orthorhombic SrBa3Ge2O8 (Amm2) | rigid-ion Morse (force field) | min. optical phonon freq. at Γ (imag. as negative) 93.35 1/cm
monoclinic Cd2UO5 (C2/c), +3% biaxial strain in the (001) plane, other dimensions held | r²SCAN | min. optical phonon freq. at Γ (imag. as negative) 42.59 1/cm | direction-averaged optical dielectric constant 4.479 | orientationally averaged refractive index in the long-wavelength limit 2.116